Calculated properties

crystal & symmetry & theory & result \\
\hline
BiCdLi & F-43m, #216 & r2SCAN+D4 & density 6.99 g/cm³; energy above competing phases 46 meV/atom; states at Fermi level 0.02 per eV per atom \\
Co2NiAs & Cmcm & r²SCAN & density 8.68 g/cm³; energy above competing phases 115 meV/atom; cohesive energy 4.29 eV/atom; states at Fermi level 0.75 per eV per atom \\
NbBiSbSe6 & P-1, #2 & r2SCAN+rVV10 & density 6.27 g/cm³; energy above competing phases 41 meV/atom; cohesive energy 3.66 eV/atom \\
SrMn3O4 & Pmmm & r2SCAN+U & density 5.24 g/cm³; energy above competing phases 41 meV/atom \\
Sc2NiO5 & C2/m, #12 & r2SCAN+U & density 4.47 g/cm³; energy above competing phases 42 meV/atom \\
Hg2ZnO3 & Pc & r2SCAN+rVV10 & density 9.82 g/cm³; energy above competing phases 20 meV/atom; cohesive energy 2.79 eV/atom \\
Sn2Pb2Ca3SrPo6Te2 & Fmmm, #69 & r²SCAN & density 6.90 g/cm³; energy above competing phases 29 meV/atom; cohesive energy 3.36 eV/atom \\
AuAlSi2 & P3m1 & r²SCAN & density 6.00 g/cm³; energy above competing phases 52 meV/atom; cohesive energy 4.24 eV/atom; states at Fermi level 0.17 per eV per atom \\
MgCuGe3N5 & C2, #5 & r²SCAN & density 5.53 g/cm³; energy above competing phases 127 meV/atom; cohesive energy 4.36 eV/atom \\
Fe3ZrSc2Ge3 & Pnma, #62 & PBEsol & density 6.98 g/cm³; energy above competing phases 2 meV/atom; states at Fermi level 0.69 per eV per atom \\
CoCu & P-3m1 & PBEsol & density 9.38 g/cm³; energy above competing phases 50 meV/atom; states at Fermi level 0.74 per eV per atom \\
La2SiN2S2 & Pmmn, #59 & r2SCAN+rVV10 & density 5.11 g/cm³; energy above competing phases 331 meV/atom; cohesive energy 5.87 eV/atom \\